Ga7InSe5S3 (P3m1, No. 156) (ε_biax = -3% in the (0001) plane) was studied in HSE06+D3, where its lattice parameter a equals 3.617 Å, its c equals 33.03 Å, its mass density equals 4.854 g/cm^3, its average nearest-neighbor distance equals 2.403 Å, its shortest Ga–neighbor distance in the first coordination shell equals 2.339 Å and its distance from Ga to its farthest first-shell neighbor equals 2.616 Å. dicobalt boride (I4/mcm, No. 140) was studied in LDA, where its theoretical band-gap energy equals 0.00 eV. Measurements on it find a band gap of 0 eV (a metal, no gap). ZnRu4Ni2Hf (Amm2, No. 38) (ε_biax = -2.25% in the (001) plane) was studied in mBEEF, where its N(E) within ~0.2 eV of EF equals 0.864 states/eV per atom. Cs3PoF (Pm-3m) was studied in GGA-PBEsol, where its electron effective mass equals 0.19 m_0. Within LDA, VZrS2Se2 (P-6m2, No. 187) is found to have a total magnetic moment per atom of 0.11 Bohr magnetons per atom. ScHfGa (P4/nmm) was studied in PET-MAD-S 1.6 (machine-learned potential), where its formation energy from the elements equals -0.44 eV atom⁻¹. Within r²SCAN, GaNiAuPt (P4/nmm, No. 129) is found to have a N(E) within ~0.2 eV of EF of 0.422 states/eV per atom. Within HSE06, Nb13CuO33 (C2/m, No. 12) (+4.5% biaxial strain in (100), no Poisson relaxation) is found to have an average nearest-neighbor distance of 1.871 Å, a shortest Cu–neighbor distance in the first coordination shell of 1.862 Å and a distance from Cu to its farthest first-shell neighbor of 1.862 Å. Within PBEsol+SOC, CoAl7MoRu2 (Cm, No. 8) is found to have a total magnetic moment per atom of 0.14 Bohr magnetons per atom. Ni4PdMn (F-43m, No. 216) (ferromagnetic alignment) was studied in BEEF-vdW, where its total magnetic moment per atom equals 1.06 Bohr magnetons per atom. Ti4N3 (Cmmm, No. 65) was studied in r²SCAN, where its V/N equals 10.8 A^3/atom. Ga2Nb2ZrHf (P4/nmm, No. 129) was studied in rMS-RPBEl (remark: doubtful: it includes the strain energy of another functional's geometry), where its formation energy from the elements equals -0.46 eV atom⁻¹.